BaZrP2 [#166]; LDA; density of electronic states g(E) within roughly 0.2 eV on either side of the Fermi level 0.203 states/eV per atom; Fermi velocity averaged over the Fermi surface 5.488 10⁵ m/s
LaAlF6 [Fm-3m]; HSE06; electron effective mass m* 0.62 m0
Ag3As11 [#8], biaxially strained by +2% in the (001) plane, cell otherwise fixed; HSE06; lowest optical phonon frequency at Γ (imaginary shown as negative) 36.52 cm⁻¹
Sr2PtH4 [#139], (001) biaxial strain, ε = -1%; optB88-vdW; computed smallest direct gap 1.230 eV
cubic ZrAl3, in the ZrPt3 lattice; EAM (force field) (remark: without LO-TO splitting); highest phonon wavenumber at q = 0 (without LO–TO splitting) 291 cm⁻¹
ordered NaSe0.5S0.5 [#186]; OFR2; cell volume per atom 22.7 Å³ per atom
InNbO3 [#99]; evGW0@PBEsol; computed band gap 2.83 eV
InAl2PAs2 [#119]; PBEsol; electron effective mass m* 0.11 m0
SnGe2SiO8 [#81]; HISS (remark: doubtful); harmonic average of the effective mass of holes over crystal directions 2.356 m0
NiSn4 [#139]; HSE06; lowest optical phonon frequency at Γ (imaginary shown as negative) 25.49 cm⁻¹
YGaO2S [#99]; HSE06; ΔHf -2.46 eV/atom
ordered ZnS0.5Te0.5 [#160]; r2SCAN; computed band gap 0.78 eV; vs experiment: ZnS0.5Te0.5 (alloy): band gap = 2.36 eV